DFT results

## HfTeS4 in C2/m
r²SCAN+rVV10 results
Pugh ratio (K/G): 1.46
longitudinal acoustic velocity: 3.63 km/s
transverse sound velocity: 2.17 km/s
average acoustic velocity: 2.40 km/s
Debye characteristic temperature: 249 K
minimum lattice thermal conductivity κ_min: 0.54 W/(m·K)